- CaCdIn₁₀ [#191]: PET-OMAD-S (machine-learned potential) min. optical phonon freq. at Γ (imag. as negative) -45.78 cm⁻¹
- rubidium calcium fluoride [#221]: DFT (PBEsol) min. optical phonon freq. at Γ (imag. as negative) 52.21 cm⁻¹, one-third of the trace of the high-frequency dielectric tensor 2.191, long-wavelength index of refraction (isotropic average) 1.480, birefringence Δn (n_e − n_o) 0.000
- cuprite copper(I) oxide: DFT-LDA min. optical phonon freq. at Γ (imag. as negative) 53.16 cm⁻¹
- Cd₃Hg₄S₄Se₃ [#160]: Stillinger-Weber (force field) min. optical phonon freq. at Γ (imag. as negative) 24.62 cm⁻¹
- ZrGe₃Si₂N₈ [#6]: MACE-MPA-0 (machine-learned potential) min. optical phonon freq. at Γ (imag. as negative) 64.99 cm⁻¹
- NaSr₂SiI [#99], ε_[001] = +2%, uniaxial: PET-OMat-S (machine-learned potential) min. optical phonon freq. at Γ (imag. as negative) 42.50 cm⁻¹
- cubic Li3Bi [Fm-3m], +2.4% biaxial strain in the (001) plane, other dimensions held: CHGNet 0.3.0 (machine-learned potential) min. optical phonon freq. at Γ (imag. as negative) 87.92 cm⁻¹
- LaBiIn₂O₆ [#155]: r2SCAN meta-GGA min. optical phonon freq. at Γ (imag. as negative) -136.2 cm⁻¹
- GaAlAsSb [#25]: DFT (PBEsol) min. optical phonon freq. at Γ (imag. as negative) 64.26 cm⁻¹
- zinc-blende InAs [F-43m], +2% uniaxial strain along [111]: r2SCAN meta-GGA min. optical phonon freq. at Γ (imag. as negative) 203.6 cm⁻¹
- ScAlN₂ [#123]: r2SCAN meta-GGA min. optical phonon freq. at Γ (imag. as negative) 157.4 cm⁻¹
- HfTi₃O₈ [#111], lattice parameters set to HfZr₃O₈ values: DFT (PBEsol) min. optical phonon freq. at Γ (imag. as negative) -178.4 cm⁻¹, one-third of the trace of the high-frequency dielectric tensor 7.476, long-wavelength index of refraction (isotropic average) 2.734
- MnP-type NiSi [Pnma], at 15 GPa: DFT (PBEsol) min. optical phonon freq. at Γ (imag. as negative) 174.8 cm⁻¹
- P₂TeO₈ [#58]: PET-OMat-S (machine-learned potential) min. optical phonon freq. at Γ (imag. as negative) -53.59 cm⁻¹
- ScMnNi4In2 [R-3m]: MACE-MPA-0 (machine-learned potential) min. optical phonon freq. at Γ (imag. as negative) 69.99 cm⁻¹
- LuGaO₃ [#194], -0.5% isotropic strain within the (0001) plane: PET-OMAD-S (machine-learned potential) min. optical phonon freq. at Γ (imag. as negative) 64.70 cm⁻¹